First-principles data

Formula, Case, Theory, Remark, Transition-state H–F distance (reacting atoms) [Å], Transition-state Mo–O distance (reacting atoms) [Å], Transition-state O–H distance (reacting atoms) [Å], Transition-state Mo–F distance (reacting atoms) [Å]
amorphous Al2O3 surface with an OH density of 7.2 nm⁻², "reaction O-H* + MoOF4 → O-MoOF3* + HF at a full inhibitor layer of (dimethylamino)trimethylsilane (bound by SiMe3(NMe2) + H* → SiC3H9* + C2H7N; 2.7 per nm²), less one molecule per cell,, 1.11 nm² cell", r2SCAN+rVV10, one patch of a glass that a learned potential made; the slab has a lower form, 1.22, 1.94, 1.16, 2.20